Computed values

r²SCAN with semicore states run on amorphous InGaZnO4 (cooled at 270 K/ps), O atom (bonded to 2 Ga and 1 Zn at 1.84 to 1.95 Å), defect-free, quenched sample 3 (remark: such values missed their lab check; a learned potential made the glass) finished: ¹⁷O quadrupole coupling constant (C_Q) = 4.12 MHz